First-principles data

compound, space group, system, method, V/N [A^3/atom]
ZnMn3F8, No. 111, -2.4% uniaxial strain along [001], SevenNet-0 (machine-learned potential), 12.1
CdZn4Se5, I-4m2, -, PBEsol, 23.5